Calculated properties

Al-for-Si substitution at the (103)[010] symmetric tilt grain boundary in WSi2 with the C11b structure (one solute atom per 1.00 nm²) was studied in RPBE (remark: not checked against measurements), where its segregation energy at the most stable site, relative to a substitutional site in bulk WSi2 (negative = favorable segregation) equals -0.24 eV.